compound; symmetry; case; theory; work function Φ [eV]
PtY3; Pnma, no. 62; (010) surface plane; DFT-r2SCAN; 2.89
MnSiB; P21/m; (011) surface; DFT-r2SCAN; 4.91
IrY3; Pnma, no. 62; (111) surface plane; DFT-r2SCAN; 2.93
C5Ca4Ni3; C2/m, no. 12; (111) surface plane, ISPIN = 1; DFT-r2SCAN; 2.63
NbMo5; Cmmm; (131) surface; DFT-r2SCAN; 4.48
As4Mn3Rh; P2/m, no. 10; (21-1) surface plane; DFT-r2SCAN; 4.62
AgY3; Pnma, no. 62; (021) surface plane; DFT-r2SCAN; 3.31
Cu2PbSSe2; Cmc21, no. 36; (110) surface plane; DFT-r2SCAN; 5.07
H6MgNi3; R-3m, no. 166; (02-21) surface plane, ISPIN = 1; DFT-r2SCAN; 4.50
Sc4Pt7Si2; Pbam; (010) surface; DFT-r2SCAN; 3.81
InPd2Sr; P63/mmc, no. 194; (10-12) surface plane; DFT-r2SCAN; 3.47
Pt2S3; Pmmn; (001) surface; r2SCAN+rVV10; 4.54